Calculated properties

elementary step CH₃NCH* → CH₃N* + CH* on NiAl(110) with mixed Al/Ni termination | harmonic transition-state theory on rev-vdW-DF2 (remark: this method missed its lab check on barriers) | log10 kf(200 °C) in s⁻¹: 2.7 | log10 kf(300 °C) in s⁻¹: 4.5 | log10 kf(400 °C) in s⁻¹: 5.8 | log10 of the reverse rate constant in s⁻¹ at 300 °C, per site at unit coverages: 2.6
CH₂CH* + O* → CH₂C* + OH* on Ir(111) | harmonic transition-state theory on r2SCAN+rVV10//rev-vdW-DF2 (remark: the same calculation in rev-vdW-DF2 missed its lab check on barriers) | log10 of the forward rate constant in s⁻¹ at 200 °C, per site at unit coverages: 1.4 | log10 of the forward rate constant in s⁻¹ at 300 °C, per site at unit coverages: 3.5 | log10 of the forward rate constant in s⁻¹ at 400 °C, per site at unit coverages: 5.0 | log10 of the reverse rate constant in s⁻¹ at 300 °C, per site at unit coverages: 0.6
BCl* → B* + Cl* on Mo(111) | harmonic transition-state theory on optB88-vdW//rev-vdW-DF2 (remark: the same calculation in rev-vdW-DF2 missed its lab check on barriers; the saddle has no imaginary mode on a rigid slab; the saddle is mainly another motion than the bond's breaking) | log10 kf(200 °C) in s⁻¹: 12.3 | log10 kf(300 °C) in s⁻¹: 12.3 | log10 kf(400 °C) in s⁻¹: 12.4 | log10 of the reverse rate constant in s⁻¹ at 300 °C, per site at unit coverages: 4.5
the reaction RhCl(PF3)2* + B* → Rh(PF3)2* + BCl* on Rh(211) | harmonic transition-state theory on r2SCAN+rVV10//rev-vdW-DF2 (remark: the same calculation in rev-vdW-DF2 missed its lab check on barriers; a bond is so stretched that an adsorbate may be little more than its pieces; the barrier may be far too high, as the path may not begin at the reactant's lowest pose; the path may not begin at the reactant's pose; the slab's lower magnetic state isn't used) | log10 of the forward rate constant in s⁻¹ at 200 °C, per site at unit coverages: -5.2 | log10 of the forward rate constant in s⁻¹ at 300 °C, per site at unit coverages: -2.2 | log10 of the forward rate constant in s⁻¹ at 400 °C, per site at unit coverages: -0.1
reaction of adsorbed WCl₅ with adsorbed AlH₂ to form adsorbed WCl₄ and AlH₂Cl on W(110) | harmonic transition-state theory on optB88-vdW//rev-vdW-DF2 (remark: the same calculation in rev-vdW-DF2 missed its lab check on barriers; the barrier may be far too high, as the path may not begin at the reactant's lowest pose; only an estimate, as no saddle converged) | log10 of the forward rate constant in s⁻¹ at 200 °C, per site at unit coverages: 5.9 | log10 of the forward rate constant in s⁻¹ at 300 °C, per site at unit coverages: 7.1 | log10 of the forward rate constant in s⁻¹ at 400 °C, per site at unit coverages: 8.0 | log10 of the reverse rate constant in s⁻¹ at 300 °C, per site at unit coverages: -0.7
the reaction cyclo[C(CHCH)CHCHCHCH]* → cyclo[C(CHC)CHCHCHCH]* + H* on Ru(10-11) | harmonic transition-state theory on RPBE//rev-vdW-DF2 | log10 kf(200 °C) in s⁻¹: 9.5 | log10 kf(300 °C) in s⁻¹: 10.2 | log10 kf(400 °C) in s⁻¹: 10.7 | log10 of the reverse rate constant in s⁻¹ at 300 °C, per site at unit coverages: 6.0
elementary step SiHBr₂* + * → SiBr₂* + H* on NbSi₂(10-12) with Si termination | harmonic transition-state theory on rev-vdW-DF2 (remark: this method missed its lab check on barriers) | log10 kf(200 °C) in s⁻¹: 10.8 | log10 kf(300 °C) in s⁻¹: 11.2 | log10 kf(400 °C) in s⁻¹: 11.5 | log10 of the reverse rate constant in s⁻¹ at 300 °C, per site at unit coverages: 8.8
the reaction Ru(C6H6)* → Ru(cyclo[CCHCHCHCHCH])* + H* on Ru/Si-terminated CsCl-type RuSi(110) | harmonic transition-state theory on rev-vdW-DF2 (remark: this method missed its lab check on barriers) | log10 kf(200 °C) in s⁻¹: -4.2 | log10 kf(300 °C) in s⁻¹: -1.3 | log10 kf(400 °C) in s⁻¹: 0.7 | log10 of the reverse rate constant in s⁻¹ at 300 °C, per site at unit coverages: 9.3
reaction star-C4* → CCC* + C* on Ni-terminated δ-Ni2Si(100) (axes b < a < c), star-C4: three bare carbon atoms around a fourth | harmonic transition-state theory on r2SCAN+rVV10//rev-vdW-DF2 (remark: the same calculation in rev-vdW-DF2 missed its lab check on barriers; the surface itself rearranges) | log10 kf(200 °C) in s⁻¹: 5.9 | log10 kf(300 °C) in s⁻¹: 7.3 | log10 kf(400 °C) in s⁻¹: 8.2
the reaction MoBr4* + SiI3* → MoBr3* + SiBrI3* on Si-terminated tetragonal MoSi2(112) | harmonic transition-state theory on optB88-vdW//rev-vdW-DF2 (remark: the same calculation in rev-vdW-DF2 missed its lab check on barriers; close to its periodic image, so may depend on the cell's size; the path may rise further; only an estimate, as no saddle converged) | log10 of the forward rate constant in s⁻¹ at 200 °C, per site at unit coverages: -4.2 | log10 of the forward rate constant in s⁻¹ at 300 °C, per site at unit coverages: -1.3 | log10 of the forward rate constant in s⁻¹ at 400 °C, per site at unit coverages: 0.8 | log10 of the reverse rate constant in s⁻¹ at 300 °C, per site at unit coverages: -3.9
NH₃* + I* → NH₂* + HI* on HfN(100) (Hf/N termination) | harmonic transition-state theory on r2SCAN+rVV10//rev-vdW-DF2 (remark: the same calculation in rev-vdW-DF2 missed its lab check on barriers; the program warned about an electronic state; a lower path, on which other bonds change too, may exist; freeing the products takes more than this barrier; a lower minimum lies just before the saddle; probably too high; only an estimate, as no saddle converged; a reactant or product has no intact minimum) | log10 of the forward rate constant in s⁻¹ at 200 °C, per site at unit coverages: -8.2 | log10 of the forward rate constant in s⁻¹ at 300 °C, per site at unit coverages: -4.5 | log10 of the forward rate constant in s⁻¹ at 400 °C, per site at unit coverages: -1.9
cleavage of adsorbed CH₃CH₂CH₂CH into adsorbed CH₃CH₂CH₂C and one H adatom on the Si-terminated (021) face of TiSi₂ in the C49 structure (lattice constants ordered a < c < b) | harmonic transition-state theory on RPBE//rev-vdW-DF2 | log10 kf(200 °C) in s⁻¹: 5.5 | log10 kf(300 °C) in s⁻¹: 6.8 | log10 kf(400 °C) in s⁻¹: 7.8 | log10 of the reverse rate constant in s⁻¹ at 300 °C, per site at unit coverages: 3.6
elementary step OSiO* + * → SiO* + O* on Al₃Ta(110) with Al termination | harmonic transition-state theory on RPBE//rev-vdW-DF2 (remark: the surface itself rearranges; only an estimate, as no saddle converged) | log10 kf(200 °C) in s⁻¹: 4.7 | log10 kf(300 °C) in s⁻¹: 6.3 | log10 kf(400 °C) in s⁻¹: 7.4 | log10 of the reverse rate constant in s⁻¹ at 300 °C, per site at unit coverages: 13.1
BN* dissociation into B* + N* over Si-terminated PtSi(011) (axis order b < a < c) | harmonic transition-state theory on r2SCAN+rVV10//rev-vdW-DF2 (remark: the same calculation in rev-vdW-DF2 missed its lab check on barriers; the surface itself rearranges; the barrier may be far too high, as the path may not begin at the reactant's lowest pose) | log10 kf(200 °C) in s⁻¹: -16.1 | log10 kf(300 °C) in s⁻¹: -11.1 | log10 kf(400 °C) in s⁻¹: -7.5
loss of a C atom from CNH* to the Al/Co-terminated CoAl(110) surface, leaving NH* + C* | harmonic transition-state theory on r2SCAN+rVV10//rev-vdW-DF2 (remark: the same calculation in rev-vdW-DF2 missed its lab check on barriers; the slab's lower magnetic state isn't used) | log10 kf(200 °C) in s⁻¹: -0.2 | log10 kf(300 °C) in s⁻¹: 1.9 | log10 kf(400 °C) in s⁻¹: 3.4 | log10 of the reverse rate constant in s⁻¹ at 300 °C, per site at unit coverages: 0.7
surface reaction SiH₃F_ads → SiH₃_ads + F_ads on CoSi(100), Co/Si termination | harmonic transition-state theory on rev-vdW-DF2 (remark: this method missed its lab check on barriers; the saddle has no imaginary mode on a rigid slab; it probably has a faster way to split) | log10 kf(200 °C) in s⁻¹: 9.1 | log10 kf(300 °C) in s⁻¹: 9.6 | log10 kf(400 °C) in s⁻¹: 9.9 | log10 of the reverse rate constant in s⁻¹ at 300 °C, per site at unit coverages: 9.3 | base-10 logarithm of the reactive sticking coefficient at 300 °C: 0.0
elementary step SiBr₃I* + * → SiBr₂I* + Br* on TaSi₂(10-12) with Si termination | harmonic transition-state theory on r2SCAN+rVV10//rev-vdW-DF2 (remark: the same calculation in rev-vdW-DF2 missed its lab check on barriers) | log10 kf(200 °C) in s⁻¹: 7.4 | log10 kf(300 °C) in s⁻¹: 8.3 | log10 kf(400 °C) in s⁻¹: 9.0 | log10 of the reverse rate constant in s⁻¹ at 300 °C, per site at unit coverages: -5.4 | base-10 logarithm of the reactive sticking coefficient at 300 °C: -4.3
the reaction CH3Cl* → CH3* + Cl* on Si-terminated ZrSi2(021) (axes c < a < b) | harmonic transition-state theory on optB88-vdW//rev-vdW-DF2 (remark: the same calculation in rev-vdW-DF2 missed its lab check on barriers) | log10 kf(200 °C) in s⁻¹: 9.7 | log10 kf(300 °C) in s⁻¹: 10.5 | log10 kf(400 °C) in s⁻¹: 11.0 | log10 of the reverse rate constant in s⁻¹ at 300 °C, per site at unit coverages: -9.9 | base-10 logarithm of the reactive sticking coefficient at 300 °C: -1.0
the reaction SiHCl* → SiH* + Cl* on Si-terminated Mo5Si3(110) | harmonic transition-state theory on rev-vdW-DF2 (remark: this method missed its lab check on barriers) | log10 kf(200 °C) in s⁻¹: 4.4 | log10 kf(300 °C) in s⁻¹: 5.8 | log10 kf(400 °C) in s⁻¹: 6.8 | log10 of the reverse rate constant in s⁻¹ at 300 °C, per site at unit coverages: 2.9
the reaction SiF2I2* → SiF2I* + I* on Si-terminated CoSi2(111) | harmonic transition-state theory on rev-vdW-DF2 (remark: this method missed its lab check on barriers) | log10 kf(200 °C) in s⁻¹: 8.5 | log10 kf(300 °C) in s⁻¹: 9.2 | log10 kf(400 °C) in s⁻¹: 9.7 | log10 of the reverse rate constant in s⁻¹ at 300 °C, per site at unit coverages: -2.9 | base-10 logarithm of the reactive sticking coefficient at 300 °C: -4.1
splitting of Al(C₂H₅)₂F* into Al(C₂H₅)F* and C₂H₅* on Al-terminated γ-TiAl(110) | harmonic transition-state theory on RPBE//rev-vdW-DF2 | log10 kf(200 °C) in s⁻¹: 12.3 | log10 kf(300 °C) in s⁻¹: 12.4 | log10 kf(400 °C) in s⁻¹: 12.5 | log10 of the reverse rate constant in s⁻¹ at 300 °C, per site at unit coverages: 10.0 | base-10 logarithm of the reactive sticking coefficient at 300 °C: -1.4
elementary step CH₃CH(CH₃)N* + * → CH₃C(CH₃)N* + H* on Cu(111) | harmonic transition-state theory on RPBE//rev-vdW-DF2 | log10 kf(200 °C) in s⁻¹: 2.6 | log10 kf(300 °C) in s⁻¹: 4.5 | log10 kf(400 °C) in s⁻¹: 5.8 | log10 of the reverse rate constant in s⁻¹ at 300 °C, per site at unit coverages: 1.6
splitting of chemisorbed AlHCl into adsorbed AlH and a chlorine adatom on Al-terminated θ-CuAl₂(001) | harmonic transition-state theory on optB88-vdW//rev-vdW-DF2 (remark: the same calculation in rev-vdW-DF2 missed its lab check on barriers) | log10 kf(200 °C) in s⁻¹: 7.6 | log10 kf(300 °C) in s⁻¹: 8.4 | log10 kf(400 °C) in s⁻¹: 9.0 | log10 of the reverse rate constant in s⁻¹ at 300 °C, per site at unit coverages: 8.9
the reaction Al(N(CH3)2)2(Me-amd)* → Al(N(CH3)2)(Me-amd)* + N(CH3)2* on Al/Ir-terminated IrAl(110), Me-amd: N,N'-dimethylacetamidinate | harmonic transition-state theory on r2SCAN+rVV10//rev-vdW-DF2 (remark: the same calculation in rev-vdW-DF2 missed its lab check on barriers) | log10 kf(200 °C) in s⁻¹: 5.0 | log10 kf(300 °C) in s⁻¹: 6.9 | log10 kf(400 °C) in s⁻¹: 8.1 | log10 of the reverse rate constant in s⁻¹ at 300 °C, per site at unit coverages: 1.1 | base-10 logarithm of the reactive sticking coefficient at 300 °C: 0.0